DFT results

We ran DFT-PBE on Fe2Au3C (P4332, no. 212) and found that its maximum atom-resolved spin moment is 2.810 μB.
We ran DFT-PBE on SnGe3Si2N8 (Pm) (-1.5% uniaxial strain along [100]) and found that its cell volume per atom is 12.5 A^3/atom.